DFT results

* an O vacancy with added NH near the interface of amorphous HfO2 on amorphous SiO2, 0.3 Å into the amorphous HfO2 from interface 1: HSE06 hybrid DFT (remark: one site in one model; includes a wider rearrangement of the stack; not checked against measurements) binding energy with respect to the gas-phase NH radical (positive when bound) for EF at the conduction band edge of amorphous HfO2 7.87 eV
* near-interface O vacancy with added NH, for a-HfO2 on a-InGa3Zn2O8, 0.2 Å deep in a-HfO2, measured from interface 1: HISS (remark: one site in one model; includes a wider rearrangement of the stack; a lower structure may be missing; the passivant doesn't stay bonded at the defect; not checked against measurements) binding energy with respect to a gas-phase NH radical (positive when bound) for EF at the valence band edge of amorphous InGa3Zn2O8 12.96 eV, binding energy relative to an isolated NH radical (positive if bound) with the Fermi level at midgap of amorphous InGa3Zn2O8 5.34 eV
* interfacial O-vacancy–NH complex at the amorphous Al2O3/β-Ga2O3(-201) interface, 1.1 Å deep in a-Al2O3, measured from interface 1: HISS (remark: one site in one model; not checked against measurements) dissociation energy into the defect plus a free NH radical (positive if bound), charge 0 conserved 7.34 eV, binding energy (positive if bound) relative to a free NH radical (Fermi level at the CBM of β-Ga2O3) 7.34 eV